Computed values

Crystal, Symmetry, Case, measured, Method, Remark, Result
BeFe2Si, I4/mmm, -, -, r²SCAN, -, formation energy -0.17 eV/atom
CdSnTeO6, P312, -, -, an optimally tuned hybrid (PBE-based), -, tuned share of exact exchange at short range 25.0 %; spread of the Wannier function that it's tuned on 0.87 Å²
Li4P2Sr, R-3m, "temperature: 600, bands: hse06, doping: 20", -, "Boltzmann transport at a constant relaxation time (r²SCAN's bands fitted to HSE06's, with spin-orbit coupling)", -, Seebeck coefficient with 10²⁰ holes per cm³ at 600 K from the bands alone 218 μV/K; conductivity mass with 10²⁰ holes per cm³ at 600 K 0.70 mₑ; complexity factor with 10²⁰ holes per cm³ at 600 K 2.3; peak power factor with holes at 600 K for 10 fs 22.1 μW/(cm K²); peak power factor with holes at 600 K for 10 fs along the best axis 28.5 μW/(cm K²); ratio of the best axis's peak power factor with holes at 600 K to the worst axis's at that doping 3.1
LaMg2Si2, P4/mmm, -, -, r²SCAN, -, density 3.73 g/cm³; energy above competing phases -26 meV/atom; cohesive energy 3.86 eV/atom; states at Fermi level 0.30 per eV per atom
Nb4ReRu3, Im-3m, -, -, r²SCAN, -, density 11.26 g/cm³; cohesive energy 6.77 eV/atom; states at Fermi level 1.06 per eV per atom
LaPt, Cmcm, -, -, GGA-PBEsol, -, phonon-limited resistivity at 300 K 15.7 μΩ cm
HgNa2Sr2, P4/mmm, -, -, "r²SCAN, for the best-conducting or the mean polarisation", -, energy of the lowest plasmon for the best-conducting or the mean polarisation 4.31 eV
GeTe4Tl2Zn, I-42m, -, -, r²SCAN+rVV10, -, calculated band gap 0.47 eV
AuSH, Aem2, -, -, HSE06, -, calculated least direct gap 2.72 eV
Be2Br6Zn, Pmm2, -, -, HSE06, -, calculated band gap 4.74 eV
C2CaN2S2, P4_2/nmc, -, -, r²SCAN+rVV10, -, "lowest optical vibration at Γ 70 cm⁻¹; highest vibration at Γ, with the longitudinal shift 2113 cm⁻¹"
ReTiW2, Fm-3m, -, -, GGA-PBE, -, density 16.01 g/cm³; energy above competing phases 37 meV/atom; cohesive energy 7.64 eV/atom; states at Fermi level 0.42 per eV per atom
MoNP, P3m1, -, -, r²SCAN, -, calculated least direct gap 0.95 eV
BiInLi2S4, P2/m, -, -, r²SCAN, -, net magnetic moment 0.00 μB/atom
orthorhombic BaCeO3, Pnma, -, "density 6.355 g/cm³ (perovskite type, X-ray cell volume)", r²SCAN, -, density 6.30 g/cm³; energy above competing phases -39 meV/atom; cohesive energy 6.33 eV/atom
MnO3Zn, R-3, -, -, r²SCAN+U, -, density 5.72 g/cm³; energy above competing phases 8 meV/atom
As2Cu4Na, R-3m, -, -, r²SCAN, -, volume 16.2 Å³/atom
BeGa2Pt2Si, R3m, -, -, r²SCAN, -, volume 15.9 Å³/atom
ThMn2Al5, Immm, -, -, r²SCAN, -, net magnetic moment 0.74 μB/atom
B8O14PbSr, Pm, -, -, HSE06, -, calculated least direct gap 6.82 eV; calculated band gap with spin-orbit coupling 5.59 eV
I2Na4O, I4/mmm, -, -, r²SCAN, -, static dielectric constant 7.1
Rb2CrCl6, I4/mmm, -, -, r²SCAN+rVV10, -, net magnetic moment 0.00 μB/atom
NbNdO4, P2_1/c, -, -, r²SCAN, 4f moments left out, net magnetic moment 0.00 μB/atom
BaO6RaTi2, R3m, -, -, HSE06, -, calculated band gap 4.18 eV
Rh2O3, R-3c, temperature: 300, -, r²SCAN, -, lattice thermal conductivity in its best direction at 300 K by the Boltzmann equation in r2SCAN 67.27 W/(m K); mean lattice thermal conductivity with one isotope of each element at 300 K by the Boltzmann equation in r2SCAN 66.28 W/(m K); share of the heat-carrying phonons' scattering that is by four-phonon collisions at 300 K by the Boltzmann equation in r2SCAN 2 %; free path beyond which half of the heat is carried at 300 K by the Boltzmann equation in r2SCAN 168.6 nm
F6Ge3Te, P1, -, -, r²SCAN+D4, -, volume 17.8 Å³/atom
KCN, Imm2, -, "KCN (Fm-3m): refractive index 1.41 (single crystal, at 589 nm, 298 K)", "r²SCAN, of the electrons alone, at long wavelengths", -, refractive index 1.421; birefringence 0.102
NaNb2RbS4, P-3m1, -, -, r²SCAN, -, density 4.49 g/cm³; energy above competing phases 33 meV/atom; cohesive energy 4.69 eV/atom
BaFSbZn, P4/nmm, -, -, r²SCAN+rVV10, -, density 6.02 g/cm³; energy above competing phases -27 meV/atom; cohesive energy 3.93 eV/atom
tungstenite (S2W), P6_3/mmc, -, -, "r²SCAN+D4 with independent particles and r²SCAN+D4's gap, where absorption reaches 1 per μm", "by direct transitions alone, 0.71 eV above the indirect gap", photon energy at which absorption reaches 1 per μm 1.89 eV
SeTeY, Immm, -, -, "r²SCAN+rVV10, from the optical spectrum", -, plasma energy of the free electrons 4.10 eV
AlO7TaY2, P2_1, -, -, r²SCAN, -, volume 11.7 Å³/atom